1st intermediate of aq. Al-Sb cleavage by HCl (Al(OH)2(H2O)-SbH2, cluster model for AlSb), 3 further explicit waters, etchant at 1 mol/L, its parts already together, a path on which the metal first binds the new group; at this point: with the bond whole and a new group other than water on the metal | B3LYP-D4/C-PCM | Al(central)–Sb(leaving) bond length: 2.659 Å | interatomic distance between Al and Cl in the new bond: 2.220 Å | angle of the new bond relative to the bond to the leaving group: 110 °
1st intermediate of aq. Al-Sb cleavage by HBr (Al(OH)2(H2O)-SbH2, cluster model for AlSb), 3 further explicit waters, etchant at 1 mol/L, its parts already together, a path on which the metal first binds the new group; at this point: with the bond whole and a new group other than water on the metal | B3LYP-D4/C-PCM | Al(central)–Sb(leaving) bond length: 2.657 Å | interatomic distance between Al and Br in the new bond: 2.364 Å | angle of the new bond relative to the bond to the leaving group: 118 °